Computed values

With r²SCAN, we obtain for a Mg–N defect pair (MgAl–NO) in alpha-Al$_{2}$O$_{3}$ (R$\bar{3}$c) (net charge +2 e) a Bader charge of one Al atom 3.2 Å from the defect center of 2.51 e, a Bader charge of one O atom 3.3 Å from the defect center of -1.67 e, a Bader charge of one O atom 4.7 Å from the defect center of -1.67 e and a Bader charge of one O atom 4.8 Å from the defect center of -1.67 e.
Calculations on a surface Al atom (bonded to 8 Al, and to N of the adsorbate; 0.1 Å above the adsorbate-free surface's top heavy atom; one of 2 alike) beside intact adsorbed NO on bare Al(111) (coverage 0.91 per nm²) with r2SCAN on r2SCAN+rVV10 geometries (remark: at best metastable, as a reacted form is lower) yield a ground-state Bader charge of Al of 0.80 e and a Bader charge on Al in the core-hole state, including the charge of the hole of -0.42 e.